DFT results

formula	symmetry	system	method	remark	reduction of the lattice thermal conductivity at 300 K [%]	added thermal resistivity at 300 K [m K/kW]
Si-I	-	I_Si defect, q = +2, S = 1/2, n_def = 1 × 10²⁰ cm⁻³, no scattering by free electrons or holes	PBEsol (partly with r2SCAN force constants) + T-matrix and Boltzmann transport	the same calculation in r2SCAN missed its lab check on dopants that give free carriers; leaves out scattering by the defect's spin or reorientation; from a small supercell, whose images affect the defect strongly	64	14
β-Ga2O3	C2/m	Mn on Ga's site, octahedral Ga site, charge +1, 3 unpaired electrons, no free-carrier scattering, 1e20 defects/cm³, averaged over directions	HSE06 (partly with r2SCAN force constants) + T-matrix and Boltzmann transport	the same calculation in r2SCAN missed its lab check on dopants that give free carriers; the defect's scattering is probably a little low; leaves out scattering by the defect's spin or reorientation; probably a little high, from the phonon mesh	4.4	2.9